| Crystal | Symmetry | Method | Perceptual lightness L* | a* | b* (CIELAB color) | C* |
|---|---|---|---|---|---|---|
| Ca₂Ag₆In | P-3m1, no. 164 | DFT-r2SCAN | 91 | -1 | 1 | 1 |
| DyAu2Al2 | P4/nmm | DFT-r2SCAN | 76 | 8 | 4 | 9 |
| MnCoPt2 | P4/mmm | DFT-r2SCAN | 83 | -1 | -1 | 2 |
| Sr₃Sn₂Ge₂ | Immm, no. 71 | DFT-r2SCAN | 66 | 0.00 | -12 | 12 |
| La2Pd4CuSb3 | P-4m2 | DFT-r2SCAN | 74 | -4 | 6 | 7 |
| Rh₅PdAl₆ | Immm, no. 71 | DFT-r2SCAN | 72 | 3 | 6 | 6 |
| Zr₂Ni₃CuAl₂ | P3m1, no. 156 | DFT-r2SCAN | 75 | -2 | -3 | 3 |
| Ba2InGa3Ge4 | P-4m2 | DFT-r2SCAN | 79 | -1 | -4 | 4 |